{"formula": "hydroxylated (0001) surface of α-quartz SiO₂ with 9.7 geminal silanol groups nm⁻²", "case": "etch step (*O)2Si(OH)2 + HF(g) + HF(g) → (*O)2SiF(OH) + HF(g) + H2O(g) (HF replacing OH, with a second HF as the proton's relay), periodic surface cell, 1.44 nm² in area", "xc": "rev-vdW-DF2//r²SCAN+rVV10", "remark": "not checked against measurements", "combined adsorption energy of the two reactant molecules before reaction (negative = exothermic) [eV]": -0.90, "reaction energy ΔE = E(separated products) − E(separated reactants) [eV]": -0.07, "reaction energy from the separated reactants to the adsorbed products, before desorption [eV]": -1.21, "energy change on desorption of both gaseous products [eV]": 1.15}
{"formula": "H-terminated Ge(111) (one H per surface Ge atom)", "case": "etch step (*Ge)3GeH + HF(g) + HF(g) → (*Ge)3GeF + HF(g) + H2(g) (HF replacing H, with a second HF as the proton's relay), simulation box with 1.25 nm² in-plane area", "xc": "HSE06-D3(BJ)//r²SCAN+rVV10 with a CCSD(T) cluster correction", "remark": "not checked against measurements", "combined adsorption energy E_ads of both molecules in the pre-reaction complex (negative if favourable) [eV]": -0.39, "reaction energy ΔEr (free reactants → free products) [eV]": -0.24, "reaction energy from separated reactants to adsorbed products [eV]": -0.67, "ΔE for desorbing both volatile reaction products [eV]": 0.43}
{"formula": "Si(110), with one H on each top Si atom", "case": "etch step (*Si)(*SiH)2SiH + HF(g) + HF(g) → (*Si)(*SiH)2SiF + HF(g) + H2(g) (HF replacing H, with a second HF as the proton's relay), 1.25 nm² cell", "xc": "rev-vdW-DF2//r²SCAN+rVV10", "remark": "not checked against measurements", "combined adsorption energy E_ads of both molecules in the pre-reaction complex (negative if favourable) [eV]": -0.48, "reaction energy ΔEr (free reactants → free products) [eV]": -0.98, "reaction energy from separated reactants to adsorbed products [eV]": -1.31, "ΔE for desorbing both volatile reaction products [eV]": 0.33}
{"formula": "(0001) surface of β-Si₃N₄ terminated by OH (6.0 nm⁻²) and NH (6.0 nm⁻²)", "case": "etch step (*N)2(*NH)Si(OH) + HF(g) + HF(g) → (*N)2SiF(OH)···*NH2 + HF(g) (HF adding across the Si-N back bond (to *NH), with a second HF as the proton's relay), simulation box with 1.50 nm² in-plane area", "xc": "rev-vdW-DF2//r²SCAN+rVV10", "remark": "not checked against measurements; the surface is metastable, as it has a lower form", "combined adsorption energy E_ads of both molecules in the pre-reaction complex (negative if favourable) [eV]": -1.11, "reaction energy ΔEr (free reactants → free products) [eV]": 0.42, "ΔE_rxn (separated reactants → separated products, best site found) [eV]": 0.36, "reaction energy from separated reactants to adsorbed products [eV]": -0.23, "energy required to desorb the volatile reaction product [eV]": 0.65}